DFT results

Task: estimate the r²SCAN+rVV10 result for an orthorhombic AgAsSe(011) slab [Pnma, #62].
Answer: γ_surf 0.4 J/m²

Q: What does DFT-r2SCAN give for tetragonal TaReOs [I4mm, #107]?
A: The shear modulus G is 135 GPa and the Young's modulus of elasticity is 354 GPa.

Q: What does r²SCAN+rVV10 give for Fe2AlSb [P4/mmm]?
A: The volume is 14 Å^3/atom.

Q: What does r²SCAN+rVV10 give for orthorhombic Rb2CrSe2 [Immm, #71]?
A: The bulk modulus is 29 GPa.